LiRuO3 (lithium ruthenium oxide) [R3c] by HSE06 → formation enthalpy -1.30 eV per atom
LiBe3O2(BO3) [P21] by HSE06 → calculated band gap Eg 8.48 eV
Nb3As4 [Pnma] by r2SCAN+rVV10 → calculated band gap Eg 0.00 eV
Ba2Ge2Bi [P21/m] by r2SCAN → formation enthalpy -0.72 eV per atom
Y2TiSnO6 (yttrium titanium tin oxide) [P21/m] by PET-MAD, harmonic, on a structure that the potential relaxed and DFT didn't → MLIP-predicted lowest ω_opt(Γ) (< 0 if imaginary) 19 cm-1, ML-potential frequency of the top Gamma-point phonon excluding the LO shift 768 cm-1, phonon ω_min over cell-doubling q (ML potential, < 0 if imaginary) 9 cm-1, imaginary soft-mode frequency from an ML potential (most negative value, 0 if none) 0 cm-1, highest phonon wavenumber calculated with a machine-learning force field 848 cm-1, ⟨ωph⟩ (ML potential) 330 cm-1
Mn2GaPo [I4/mmm] by r2SCAN → energy relative to competing phases 70 meV/atom, density of states at the Fermi energy 0.49 per eV per atom
Ag3InHfO5 (silver indium hafnium oxide) [P21/m] by r2SCAN → total magnetic moment per atom 0.00 Bohr magnetons per atom
NaV(SO4)F2 [P21/c] by r2SCAN+U → calculated band gap Eg 1.39 eV